crystal; system; method; result
polar orthorhombic (Pca21) Hf0.5Zr0.5O2 with Gd on 6.25% of the cation sites and compensating vacancies on 1.56% of the O sites; Hf15Zr15Gd2O63 SQS supercell, one configuration, matched to the polar phase's (111) plane at 0% biaxial strain, own lowest-energy orientation; r2SCAN+rVV10; "effective coordination number of Gd 6.4; mean bond length of Gd 2.294 Å; effective coordination number of Hf 6.7; mean bond length of Hf 2.132 Å; effective coordination number of Zr 6.6; mean bond length of Zr 2.142 Å"
polar orthorhombic (Pca21) ZrO2 with Gd on 6.25% of the cation sites and compensating vacancies on 1.56% of the O sites; (001) film, in-plane biaxial strain -1%, a single quasi-random Zr30Gd2O63 configuration; r2SCAN+rVV10; "effective coordination number of Gd 6.9; mean bond length of Gd 2.317 Å; effective coordination number of Zr 6.6; mean bond length of Zr 2.136 Å; effective coordination number of O 3.4; mean bond length of O 2.141 Å"